With r2SCAN on HSE06 geometries, we obtain for a Sb-on-Y substitution (SbY) in cubic Y2O3 in Ia-3 (charge -3, spin 1/2, on the Y site with 6 O at a mean 2.28 Å, about C2 symmetry, nucleus: Sb with 2 O at 2.15 to 2.16 Å, part of the defect and with the most spin) (remark: this charge is never the stable one; the isotropic part lacks core polarization; in a test radical the isotropic part was over 25% off the all-electron value) an isotropic ¹²¹Sb hyperfine coupling constant of -584 MHz and an axial hyperfine parameter b of ¹²¹Sb (A∥ = A_iso + 2b) of 404 MHz.